Computed values

1. PtSi(100)/Pb2ZrTiO6(110) [perovskite (100)]: r2SCAN+rVV10 with HSE06 band edges (remark: this method failed a lab check: a barrier's change between two metals on one substrate) Φ_Bp 2.73 eV
2. Pm-3m Pd3Sn(111) on F-43m BAs(111)B, fit 2: r2SCAN+rVV10 (remark: this method failed a lab check: work of separation) work of separation W_sep 2.37 J/m²
3. CoSi2(111)/ScAl3N4(010) [wurtzite (11-20)]: r2SCAN+rVV10 with HSE06 band edges (remark: this method failed a lab check: a barrier's change between two metals on one substrate) Φ_Bn 1.87 eV, Φ_Bp 3.17 eV
4. Ca4Au3Pb in P4/mmm, #123: GGA-PBEsol volume 24 Å³/atom